crystal & space group & method & result & measured \\
\hline
BeGeN2 & #33 & r2SCAN meta-GGA & density 4.93 g/cm³; energy relative to competing phases -165 meV/atom; cohesive energy 5.05 eV/atom & - \\
orthorhombic MnAl6 & - & DFT-LDA & density 3.52 g/cm³; energy relative to competing phases -19 meV/atom; electronic density of states at the Fermi level N(E_F) 0.27 per eV per atom & density = 3.3065 g/cm³ (single crystal, contains slight Zn, Zn0.03Mn0.96Al6, X-ray density) \\
CaPd2In7 & #139 & r2SCAN meta-GGA & density 7.57 g/cm³; energy relative to competing phases 15 meV/atom; cohesive energy 3.18 eV/atom; electronic density of states at the Fermi level N(E_F) 0.31 per eV per atom & - \\
YCoPO & #129 & r2SCAN meta-GGA & density 5.60 g/cm³; energy relative to competing phases 3 meV/atom; cohesive energy 5.89 eV/atom; electronic density of states at the Fermi level N(E_F) 0.21 per eV per atom & - \\
Ce3O2Se3 & I4/mmm & r2SCAN meta-GGA & density 6.30 g/cm³; energy relative to competing phases 27 meV/atom; cohesive energy 5.96 eV/atom; electronic density of states at the Fermi level N(E_F) 1.41 per eV per atom & - \\
NaGeSbO5 & #15 & r2SCAN meta-GGA & density 5.00 g/cm³; energy relative to competing phases -18 meV/atom; cohesive energy 4.53 eV/atom & - \\
NpRhGa5 & #123 & r2SCAN meta-GGA & density 9.02 g/cm³; energy relative to competing phases -34 meV/atom; cohesive energy 4.00 eV/atom; electronic density of states at the Fermi level N(E_F) 0.32 per eV per atom & - \\
α-Cu3V2O8 & P-1 & r2SCAN meta-GGA & density 4.50 g/cm³; energy relative to competing phases 7 meV/atom & density = 4.5 g/cm³ (mcbirneyite, calculated from X-ray cell) \\
V2Ga5 & P4/mbm & r2SCAN meta-GGA & density 6.92 g/cm³; energy relative to competing phases -85 meV/atom; cohesive energy 3.67 eV/atom; electronic density of states at the Fermi level N(E_F) 0.19 per eV per atom & - \\
Sr2Au3As & Fmmm & r2SCAN meta-GGA & density 9.25 g/cm³; energy relative to competing phases 36 meV/atom; cohesive energy 3.67 eV/atom; electronic density of states at the Fermi level N(E_F) 0.31 per eV per atom & - \\
Ga32Al15O69(BO3) & P3 & r2SCAN meta-GGA & density 5.68 g/cm³; energy relative to competing phases 34 meV/atom; cohesive energy 5.41 eV/atom & - \\
Ti2CuSi2 & C2/m & r2SCAN meta-GGA & density 5.06 g/cm³; energy relative to competing phases 33 meV/atom; cohesive energy 5.15 eV/atom; electronic density of states at the Fermi level N(E_F) 0.51 per eV per atom & - \\